Simulation summary

- Dy-doped wurtzite GaN with Dy on 33.3% of cation sites, stress-free, Ga32Dy16N48 SQS supercell, one configuration: DFT (PBEsol) (remark: the same calculation in r2SCAN+rVV10 missed its lab check) optical permittivity perpendicular to c 6.65, optical permittivity along c 6.74